Simulation summary

Formula  Symmetry  System  Method  Remark  Result
(010)-oriented ordered PtSi0.5Ge0.5 surface  No. 26  t_film = 6.1 Å  GGA-PBE  -  work function Φ 4.75 eV
BeMg2S2Se  No. 156  neutral beryllium-site vacancy, 24-atom supercell  r²SCAN  -  average outward relaxation of the first-neighbor shell around the defect 0.261 Å; maximum host-atom displacement 0.399 Å
(100)-oriented In3P2Sb surface  No. 119  t_film = 8.6 Å  LDA  doubtful: it includes the strain energy of another functional's geometry  E_surf 0.64 J/m^2
Sn2TeS2Se  No. 8  -  LDA  doubtful  N(E) within ~0.2 eV of EF 0.150 states/eV per atom